crystal & method & remark & calculated optical band gap (G0W0-BSE) [eV] \\
\hline
sulvanite Cu$_3$NbS$_4$ & G0W0 with the Bethe-Salpeter equation (from r2SCAN) & estimated for the indirect exciton, with the direct one at 2.39 eV & 2.00 \\